Calculated properties

Calculations on As on O's site in monoclinic ZrO2 in P21/c (on the O site with 4 Zr neighbours at a mean 2.21 Å, net spin 0 μB at charge +5 and 1 μB at charge +4, in a metastable form at charge +5) with HISS (remark: it has rearranged away from the named sites; one charge is never the lowest (negative U); an unsure charge correction; such values missed their lab check) yield an Eem for electron capture at q = +5 (vertical, if radiative) of 0.86 eV and a vertical optical ionization energy, electron to the conduction band, initial charge state +4 of 5.71 eV.